Simulation summary

Crystal, Symmetry, Functional, Remark, Bulk modulus K [GPa]
InAl2Ga3N6, #8, MACE-MPA-0 (machine-learned potential), -, 163
Bi2Sb2SeTe5, #6, PET-OMat-S+D3(BJ) (machine-learned potential), -, 33
YSc4AlInN7, Cm, SevenNet-0 (machine-learned potential), -, 192
CuNi3Al4, #229, EAM (force field), -, 77
Cd2HfO4, Pbam, MACE-MPA-0 (machine-learned potential), -, 87
CoCuSi2, Pmn21, PET-OMat-S (machine-learned potential), doubtful: it relaxed to a cell whose proportions differ from the given one's by over 8%, 139
Ag3Pd, #221, DFT (PBE), -, 107
Ru2CoNi3Al6, #65, DFT (PBE), -, 177